Computed values

## TiMoN₂ [#187], neutral V_Mo defect, cell size N_atoms = 36
vdW-DF-cx results
average DOS within approximately ±0.4 eV of the Fermi level: 0.433 states/eV per atom

## Sc5Si3 [P63/mcm], neutral Sc vacancy (8-fold site), 32-atom cell
GGA-PBEsol results
average DOS within approximately ±0.4 eV of the Fermi level: 0.678 states/eV per atom

## Fe2CoNi2 [Imm2]
GGA-PBEsol results
average DOS within approximately ±0.4 eV of the Fermi level: 0.950 states/eV per atom
degree of spin polarisation around EF: -56.58 %
largest local magnetic moment (spin contribution): 2.640 μB

## Pd₄Ag₅Sn₃ [#156]
GGA-PBE results
average DOS within approximately ±0.4 eV of the Fermi level: 0.350 states/eV per atom

## In₆Al₂N₇As [#8], Ge_In defect (site 5 of 6), 1/12 substitution
GGA-PBE results
average DOS within approximately ±0.4 eV of the Fermi level: 0.109 states/eV per atom

## TiTaNbAl₉ [#42]
revPBE results
average DOS within approximately ±0.4 eV of the Fermi level: 0.276 states/eV per atom

## rocksalt NbC [#225]
DFT-LDA results
average DOS within approximately ±0.4 eV of the Fermi level: 0.374 states/eV per atom

## HfRuP [P31m], As substituting for P (next to 6 Hf and 3 Ru), 1 in 9
GGA-PBEsol results
average DOS within approximately ±0.4 eV of the Fermi level: 0.498 states/eV per atom